According to DD-PBE0 on HSE06 geometries, Si(Ga)-V(Ga) in GaN (charge +1, spin 3/2, about C1 symmetry, nucleus: Ga with 4 N at 1.92 to 1.98 Å, 5.16 Å from the atom with the most spin) (remark: a state with opposed spins is lower; the ground state is unsure) has an e²qQ/h for ⁶⁹Ga of -11.3 MHz and an atomic spin population (Voronoi partitioning) of -0.005 electrons.